[HSEsol] monoclinic NiCu3RuCoW2 (No. 12) (remark: doubtful: the cell and its end members may not have kept one structure): energy of mixing from W2Ru2Cu3Ni and W2Co2Cu3Ni in the Fmmm structure = -97.77 meV/atom